Computed values

crystal, system, method, remark, result
the reaction NiCp(NO)* → Ni(NO)* + (Cp)* on Al/Ni-terminated NiAl(110) precovered with 22.4 Ni per nm², 0.94 nm² cell, r2SCAN+rVV10//rev-vdW-DF2, "the same calculation in rev-vdW-DF2 missed its lab check on clean surfaces' barriers; the surface itself rearranges; may include the slab's own magnetism; the layer rearranges into a higher form than its reference, and a lower one may exist; an adsorbed state may be short-lived; only an estimate, as no saddle converged", reaction barrier measured from the adsorbed reactant 0.29 eV
reaction Ir(MeCp)(chd)* → Ir(cyclo[C(CH2)CHCHCHCH])(chd)* + H* on Ir(211) precovered with 7.7 O per nm², "1.82 nm² cell, chd: 1,3-cyclohexadiene", optB88-vdW//rev-vdW-DF2, "the same calculation in rev-vdW-DF2 missed its lab check on clean surfaces' barriers; an adsorbate's ring lies on the surface, and has nearly left its metal; an adsorbed state may be short-lived", reaction barrier measured from the adsorbed reactant 1.34 eV
dissociation of adsorbed HCO into adsorbed CH and O on O-precovered Mo(110) (10.7 O atoms per nm²), in-plane cell area 1.12 nm², rev-vdW-DF2, this method missed its lab check on clean surfaces' barriers; the layer has a lower arrangement that the search missed, "reaction barrier measured from the adsorbed reactant 0.59 eV; reverse barrier height, Eb,rev, from products at infinite separation on the surface 1.99 eV; change in apparent activation energy relative to the clean surface, both measured from the gas phase 0.75 eV"
"SiHCl3(ads) → SiHCl2(ads) + Cl(ads) on Si-terminated RhSi(011), MnP structure with axes b < a < c, at an F precoverage of 10.1 nm⁻²", in-plane cell area 1.58 nm², optB88-vdW//rev-vdW-DF2, "the same calculation in rev-vdW-DF2 missed its lab check on clean surfaces' barriers; the surface itself rearranges; the layer rearranges into a lower form than its reference; the layer has a lower arrangement that the search missed; counts from the reactant's rearranged layer; the top may be too high, as its layer is in a higher form than the reactant's; may include a further rebuilding of the surface", reaction barrier measured from the adsorbed reactant 2.01 eV
reaction Co(acac)2* → Co(acac)* + acac* on Si-terminated CoSi2(111) precovered with 8.1 H per nm², "1.49 nm² cell, acac: acetylacetonate", optB88-vdW//rev-vdW-DF2, the same calculation in rev-vdW-DF2 missed its lab check on clean surfaces' barriers; the layer has a lower arrangement that the search missed; DFT didn't follow the whole path, "reaction barrier measured from the adsorbed reactant 0.77 eV; Ea,app (from the gas-phase reactant) -1.49 eV; change in apparent activation energy relative to the clean surface, both measured from the gas phase -0.15 eV"
reaction Hf(MeCp)(NH3)* → Hf(MeCp)(NH2)* + H* on Hf/N-terminated HfN(100), -, r2SCAN+rVV10//rev-vdW-DF2, "the same calculation in rev-vdW-DF2 missed its lab check; the barrier may be too low, as DFT didn't follow the whole path", reaction barrier measured from the adsorbed reactant 0.20 eV
Ru(PF3)2* ⟶ Ru(PF3)* + PF3* on Ru/Si-terminated RuSi(110) with the CsCl structure and an Si areal density of 14.4 per nm², in-plane cell area 0.97 nm², optB88-vdW//rev-vdW-DF2, "the same calculation in rev-vdW-DF2 missed its lab check on clean surfaces' barriers; the surface itself rearranges; the layer rearranges into a higher form than its reference, and a lower one may exist; the barrier may be too high, as the path starts above the reactants' lowest state", reaction barrier measured from the adsorbed reactant 1.85 eV
"Ta(CH3O)4N* → Ta(CH3O)3N* + CH3O* on TaN(10-11) (ε phase, N-term.)", -, RPBE//rev-vdW-DF2, -, reaction barrier measured from the adsorbed reactant 0.43 eV
elementary step N2O* → N2* + O* on the Rh(111) surface precovered by 2.5 Me-amd nm⁻², "1.57 nm² cell, Me-amd: N,N'-dimethylacetamidinate", optB88-vdW//rev-vdW-DF2, the same calculation in rev-vdW-DF2 missed its lab check on clean surfaces' barriers, "reaction barrier measured from the adsorbed reactant 0.03 eV; reverse barrier height, Eb,rev, from products at infinite separation on the surface 2.42 eV; Ea,app (from the gas-phase reactant) -0.96 eV"
reaction NiCp2* → Ni(Cp)* + (Cp)* on Ni/Si-terminated NiSi(111) precovered with 7.8 Ni per nm², in-plane cell area 1.54 nm², r2SCAN+rVV10//rev-vdW-DF2, "the same calculation in rev-vdW-DF2 missed its lab check on clean surfaces' barriers; an adsorbate's ring lies on the surface, and has nearly left its metal", reaction barrier measured from the adsorbed reactant 0.07 eV
dissociation of adsorbed CH3OH into adsorbed CH2OH and H on CO-precovered Ru(0001) (5.9 CO per nm²), in-plane cell area 1.02 nm², optB88-vdW//rev-vdW-DF2, the same calculation in rev-vdW-DF2 missed its lab check on clean surfaces' barriers, "reaction barrier measured from the adsorbed reactant 0.91 eV; reverse barrier height, Eb,rev, from products at infinite separation on the surface 0.78 eV; change in apparent activation energy relative to the clean surface, both measured from the gas phase -0.15 eV"
H loss from SiH3CH3* to give SiH2CH3* and H* on the Si-terminated (110) facet of Mo3Si already carrying 8.9 Si adatoms per nm², in-plane cell area 1.35 nm², RPBE//rev-vdW-DF2, "the barrier may be too low, as DFT didn't follow the whole path; the reactant is unbound in this method, so this means little", reaction barrier measured from the adsorbed reactant 0.65 eV